First-principles data

* Ca5Ge3O (I4/mcm): r2SCAN meta-GGA DOS at E_F 0.10 per eV per atom
* NdDyS3 (Pnma): r2SCAN meta-GGA effective mass of holes in the a direction 0.79 mₑ, hole effective mass along the b axis 1.0 mₑ, m_h* along c 1.1 mₑ